Computed values

compound	symmetry	functional	result	measured
Ga(OH)2Cl	P21/c	hybrid DFT (HSE06)	calculated least direct gap 5.62 eV; calculated band gap with spin-orbit coupling 5.62 eV	-
CIPS (CIPS)	Cc	hybrid DFT (HSE06)	calculated least direct gap 2.66 eV; calculated band gap with spin-orbit coupling 2.61 eV	-
CsNaLiGaAs2	Pbcm	HSE06+D3	calculated least direct gap 1.61 eV; calculated band gap with spin-orbit coupling 1.53 eV; density 4.59 g/cm³; energy above competing phases 29 meV/atom	-
cesium potassium antimonide	P-3m1	HSE06+D3	calculated least direct gap 1.17 eV; calculated band gap with spin-orbit coupling 0.96 eV; density 3.22 g/cm³; energy above competing phases 55 meV/atom	CsK2Sb (cubic, Fm-3m): band gap 1.0 eV (p-type photocathode)
Ag6Re2O8TeSe	P21	hybrid DFT (HSE06)	calculated least direct gap 2.30 eV; calculated band gap with spin-orbit coupling 2.27 eV	-
Ba2LuBO2N2	C2/m	HSEsol	calculated least direct gap 4.04 eV; calculated band gap with spin-orbit coupling 4.02 eV; density 6.70 g/cm³; energy above competing phases 29 meV/atom	-
Zn3WO6	R3	hybrid DFT (HSE06)	calculated least direct gap 4.15 eV; calculated band gap with spin-orbit coupling 4.04 eV	-
Ba2HfSe4	Cmce	hybrid DFT (HSE06)	calculated least direct gap 1.79 eV; calculated band gap with spin-orbit coupling 1.58 eV	-